Simulation summary

O6SiTh2 (C2/c)
functional: r2SCAN
calculated density: 8.47 g/cm³
signed distance to the hull of all other phases (positive above): 77 meV/atom
energy of cohesion: 7.47 eV atom⁻¹